Formula & Space group & experiment & Method & Remark & Result \\
\hline
cubic perovskite UKO3 & - & formation enthalpy -1522.9 kJ/mol (powder, 298.15 K, solution calorimetry) & r2SCAN+U & - & formation energy from the elements -3.18 eV/atom \\
La4Y3S8 & C2/m & - & r2SCAN+rVV10 & - & formation energy from the elements -2.37 eV/atom \\
Ru2CaB2 & C2/c & - & r²SCAN & - & Ru quadrupolar coupling constant CQ (absolute value) 101 MHz; frequency of the uppermost Ru NQR line 28.2 MHz \\
PuK3Br7 & Cm & - & r2SCAN+rVV10 & - & formation energy from the elements -1.78 eV/atom \\
InSiTe & R-3m & - & GW (G0W0 from r2SCAN) & - & calculated Eg^dir 1.24 eV; spectral weight of the quasiparticle peak at the VBM 0.77; Z factor at the conduction band edge 0.76; calculated E_gap with SO coupling 1.12 eV; calculated Eg^dir (with SOC) 1.12 eV \\
Pt2RhRu & P4mm & - & r²SCAN & - & formation energy from the elements -0.04 eV/atom \\
GaPt2Sc2 & C2/c & - & r²SCAN & - & scandium 3d density of states at the Fermi energy per eV per scandium atom 0.75; platinum 5d density of states at the Fermi energy per eV per platinum atom 0.16; gallium 4s density of states at the Fermi energy per eV per gallium atom 0.023; gallium 4p density of states at the Fermi energy per eV per gallium atom 0.54 \\
W3Bi17O34 & P1 & - & r2SCAN+U & - & elastic constant C44 36.4 GPa; elastic constant C55 28.9 GPa; elastic constant C66 26.4 GPa; elastic constant C14 1.3 GPa; elastic constant C15 2.5 GPa; elastic constant C16 -3.0 GPa \\
Ba3Al2P4O16 & P-1 & - & HSE & - & calculated VBM–CBM gap 6.91 eV \\
CdBiSe2Cl & C2/m & - & r2SCAN+rVV10 & - & electric field gradient Vzz at Bi -23.7 ×10²¹ V/m²; asymmetry parameter η of the Bi EFG tensor 0.07; Bi quadrupolar coupling constant CQ (absolute value) 242 MHz; frequency of the uppermost Bi NQR line 40.3 MHz; electric field gradient Vzz at Cl -7.22 ×10²¹ V/m²; asymmetry parameter η of the Cl EFG tensor 0.44 \\
AgIrBa5 & C2/c & - & r²SCAN & - & formation energy from the elements -0.18 eV/atom \\
CaPdZn2 & Pnma & - & r²SCAN & - & Pd quadrupolar coupling constant CQ (absolute value) 171 MHz; frequency of the uppermost Pd NQR line 50.6 MHz; electric field gradient Vzz at Zn 7.31 ×10²¹ V/m²; asymmetry parameter η of the Zn EFG tensor 0.57; Zn quadrupolar coupling constant CQ (absolute value) 21.6 MHz; frequency of the uppermost Zn NQR line 6.12 MHz \\
KCaCo2Cl8 & P-1 & - & r2SCAN+U+rVV10 shifted to the HSE06 gap & - & static refractive index n(0) 2.94; ε∞ 8.67; index of refraction at 589 nm 1.57; optical birefringence (λ → ∞) 2.174; optical anisotropy Δn (589 nm) 0.363; photon energy hν at the 1 per micron onset of direct absorption 0.43 eV \\
NpH3 & Cmc21 & - & r²SCAN & - & formation energy from the elements -0.59 eV/atom \\
Ga2Cu6Ca3 & Im-3m & - & r²SCAN & - & calcium 3d density of states at the Fermi energy per eV per calcium atom 0.59; copper 3d density of states at the Fermi energy per eV per copper atom 0.14; gallium 4s density of states at the Fermi energy per eV per gallium atom 0.033; gallium 4p density of states at the Fermi energy per eV per gallium atom 1.16 \\
Sr3MgSb2O9 & P-3m1 & - & r²SCAN & - & elastic constant C11 275 GPa; elastic constant C12 79.8 GPa; elastic constant C13 77.7 GPa; elastic constant C33 284 GPa; elastic constant C44 91.5 GPa; elastic constant C14 4.6 GPa \\
Cs4AgAuO & P21/m & - & r²SCAN & - & Bader partial charge averaged over Cs sites 0.74 e; Bader partial charge averaged over Ag sites -0.75 e; Bader partial charge averaged over Au sites -0.79 e; Bader partial charge averaged over O sites -1.41 e \\
Al2Ba3S6 & C2/c & - & HSE & - & calculated VBM–CBM gap 4.02 eV \\
Mn3Se2S2 & P-1 & - & r²SCAN & - & resistivity–mean free path product along the worst axis 201 ×10⁻¹⁶ Ω m² \\
SnInLiO4 & Imma & - & r2SCAN shifted to the HSE06 gap & - & photon energy hν at the 1 per micron onset of direct absorption 4.57 eV; calculated onset–gap separation (E_onset − E_gap) 0.69 eV; photon energy hν at the 10 per micron onset of direct absorption 5.00 eV; linear absorption coefficient (direct transitions, 589 nm) 0.00 per μm; ideal solar conversion efficiency of a 0.5 micron thick PV cell without phonon-assisted absorption 0.0 % \\
AlPdNiLa & R3m & - & r²SCAN & - & interband ε2 at 0.5 eV 65; interband ε2 at 0.75 eV 27; interband ε2 at 1 eV 24; interband ε2 at 1.25 eV 19; interband ε2 at 1.5 eV 19; interband ε2 at 2 eV 17 \\
YPmK2S4 & P2/m & - & r2SCAN+rVV10 shifted to the HSE06 gap & 4f levels left out & photon energy hν at the 1 per micron onset of direct absorption 3.71 eV; calculated onset–gap separation (E_onset − E_gap) 0.53 eV; photon energy hν at the 10 per micron onset of direct absorption 3.87 eV; linear absorption coefficient (direct transitions, 589 nm) 0.00 per μm; ideal solar conversion efficiency of a 0.5 micron thick PV cell without phonon-assisted absorption 0.7 % \\
BaLa2F8 & C2/m & - & r²SCAN & - & Bader partial charge averaged over Ba sites 1.74 e; Bader partial charge averaged over La sites 2.39 e; Bader partial charge averaged over F sites -0.81 e \\
Mo2WCl12 & P-31m & - & r2SCAN+U+rVV10 & - & minimum W–Cl interatomic distance 2.30 Å; minimum Mo–Cl interatomic distance 2.47 Å \\
InAgHf & Cmcm & - & r²SCAN & - & volume-normalized absorption cross section of a small nanosphere in water (400–700 nm) 12 μm²/μm³; volume-normalized absorption cross section of a small nanosphere in water (700–1350 nm) 5.1 μm²/μm³ \\
Pu3KCs2O12 & R-3m & - & r²SCAN & - & cell volume per atom 18.5 Å³/atom \\
Ga8Ru3Y3 & Immm & - & r²SCAN & - & Drude plasma energy ħΩ_p 2.90 eV; r.m.s. Fermi speed 3.73 ×10⁵ m/s; λ × ρ0 23.4 ×10⁻¹⁶ Ω m²; minimum plasma energy ħω_p 2.08 eV; highest plasma frequency ωp in any direction 3.26 eV; resistivity scaling figure of merit ρλ for the best axis 18.8 ×10⁻¹⁶ Ω m² \\
V3MgO6 & P1 & - & r2SCAN+U shifted to the HSE06 gap & - & refractive index (589 nm, 20° from c) 2.39; principal refractive index at 589 nm approximately along b* 3.01; n (λ = 589 nm, E at 7° to a) 3.39 \\
AgNa4Br5 & Immm & - & r2SCAN+rVV10 & - & elastic constant C44 10.2 GPa; elastic constant C55 19.8 GPa; elastic constant C66 10.5 GPa \\
PbAu2Sr2 & Cmmm & - & r²SCAN & - & interband ε2 at 0.5 eV 40; interband ε2 at 0.75 eV 15; interband ε2 at 1 eV 15; interband ε2 at 1.25 eV 14; interband ε2 at 1.5 eV 11; interband ε2 at 2 eV 10 \\
Li5Sn2 & R-3m & - & r²SCAN & - & volume-normalized absorption cross section of a small nanosphere in water (400–700 nm) 10 μm²/μm³; volume-normalized absorption cross section of a small nanosphere in water (700–1350 nm) 13 μm²/μm³ \\
Tl3MnCr2S6 & C2/m & - & r²SCAN & - & cell volume per atom 20.8 Å³/atom \\